1T-NbS$_{2}$ | rVV10 | bulk elastic modulus: 47 GPa; vs measured: NbS2 (phase not stated): bulk modulus = 57 GPa
Sc$_{2}$FeGa$_{4}$Sn$_{2}$ (I4/mmm), (001) in-plane biaxial strain of +1.5%, no out-of-plane cell relaxation | r2SCAN (remark: doubtful) | average DOS within approximately ±0.2 eV of the Fermi level: 0.244 states/eV per atom
HgCd$_{4}$SSe$_{4}$ (R3m) | PET-MAD-S 1.6 (machine-learned potential) | bulk elastic modulus: 50 GPa
In3AlP3As (Cm) | PBEsol | mean atomic volume: 25 A^3/atom